crystal; space group; system; method; remark; result; experimental value
InFeRh₄Al₂; #123; -; MACE-MPA-0 (machine-learned potential); "not the ground state; without LO-TO splitting"; highest optical phonon frequency at Γ 299 cm⁻¹; -
ordered Sn₀.₂₅Ge₀.₇₅P; #12; -; r2SCAN+D3(BJ); -; enthalpy of formation 0.04 eV/atom; -
Mg₂Hg₅Se₂Te₅; #160; -; DFT-PBEsol; -; enthalpy of formation -0.38 eV/atom; -
C54 TiGe2; Fddd; -0.5% biaxial strain in the (010) plane; DFT-PBEsol; -; calculated energy band gap 0.00 eV; unstrained TiGe2 (Fddd): band gap = 0 eV (metallic, no gap)